Simulation summary

r²SCAN gives Li2AcAlO4 (space group I-42m) an energy separation between the two highest valence bands of 0.00 eV.
r²SCAN predicts that CeAuAl3 (space group I4mm) has a mean Bader atomic volume of cerium of 22.1 Å^3, a mean Bader atomic volume of gold of 35.4 Å^3 and a mean Bader atomic volume of aluminum of 14.8 Å^3.
r2SCAN+U+rVV10 predicts that FeTeCl7 (space group P1) has an average Bader charge of Fe of 1.61 e, an average Bader charge of Te of 1.88 e and an average Bader charge of Cl of -0.50 e.
r²SCAN gives Ru2HfSi (space group Cmcm) a Ru 4d PDOS at E_F (states/eV/Ru atom) of 0.76, a Hf 5d PDOS at E_F (states/eV/Hf atom) of 0.37 and a Si 3p PDOS at E_F (states/eV/Si atom) of 0.19.
HSE predicts that Li2U4W4O25 (space group C2/c) has a theoretical minimum direct energy gap of 3.95 eV and a theoretical electronic band gap E_g with SOC included of 3.51 eV.
r2SCAN+rVV10 gives Rb2PbTeS (space group P21/m) a convex hull distance ΔE_hull of 17 meV/atom, an atomisation energy per atom of 3.06 eV atom⁻¹, a density ρ of 4.31 g/cc and a heat of formation with spin-orbit effects included of -0.967 eV atom⁻¹.
r²SCAN gives Ca2BiO4 (space group Fd-3m) a density-of-states mass of conduction electrons of 1.0 m0, an effective density of states in the conduction band at 300 K of 2.7e+19 cm^-3, a CB1–CB2 separation within the CBM spin channel of 0.22 eV, an effective hole mass of 3.1 m0, a density-of-states mass m_d* for holes of 4.5 m0 and a hole effective density of states (Nv) at 300 K of 2.4e+20 cm^-3.
r2SCAN+rVV10 shifted to the HSE06 gap gives PbAlBrCl4 (space group C2/m) a long-wavelength limit of the optical refractive index n_∞ of 1.78, an optical permittivity ε_opt of 3.18, an index of refraction n for 589 nm light of 1.83, a Δn(λ → ∞) of 0.081, a birefringence at a wavelength of 589 nm of 0.092 and a constringence of 25.
r²SCAN gives Ca7Rh20B14 (space group Fmmm) a K_0 of 196 GPa.
r2SCAN+rVV10 gives K2LiGeBr5 (space group Cmc21) a volume per atom of 29.4 Å3/atom.
r²SCAN gives AgMgCr4Se8 (space group F-43m) a magnetization of 0.43 T and a spin polarisation at the Fermi level of 61 %.
r2SCAN+rVV10 gives HgTaSe2 (space group P-6m2) a formation energy from the elements of -0.65 eV atom⁻¹.
r²SCAN gives ZrAgIn (space group P-6m2) a shear elastic modulus of 54.3 GPa, a Young's modulus of 138 GPa, a Poisson ratio of 0.27, a density ρ of 8.42 g/cc, an inverse volume compressibility of 101 GPa and a universal anisotropic index of 0.07.
r²SCAN gives Ni2PtSn (space group P4/mmm) a width of the hyperbolic frequency range of 0.00 eV and an average interband ε₂ between 800 and 2500 nm of 53.
r2SCAN+rVV10 shifted to the HSE06 gap gives GaSiTe (space group R-3m) a long-wavelength limit of the optical refractive index n_∞ of 3.09, an optical permittivity ε_opt of 9.56, an index of refraction n for 589 nm light of 3.52, a Δn(λ → ∞) of 0.093, a birefringence at a wavelength of 589 nm of 0.008 and a lowest photon energy with direct absorption coefficient α_dir ≥ 1 μm⁻¹ of 2.44 eV.
r²SCAN gives BaTb2O4 (space group Pnma) (remark: 4f levels left out) a pressure derivative of the band gap of 2.2 meV/GPa, a theoretical ∂E_g/∂(ln V) of -0.27 eV, a theoretical direct band gap deformation potential ∂E_g,dir/∂ln V of -0.27 eV and an inverse volume compressibility of 123 GPa.